Calculated properties

With r²SCAN+rVV10, we obtain for a (001)-oriented freestanding β-Ga₂O₃ (C2/m) film 6 cation layers thick (indexed on a 12.2 × 3.0 × 5.8 Å cell, 2×1 cell, with 5 H2O taken up on each face per 37 Å² cell) (remark: not checked against measurements) a surface stress along the cell's 6.08 Å edge (positive if tensile) of -0.65 N/m, a surface stress perpendicular to the cell's 6.08 Å edge (positive if tensile) of -0.02 N/m and a magnitude of the shear surface stress along the cell's 6.08 Å edge of 0.27 N/m.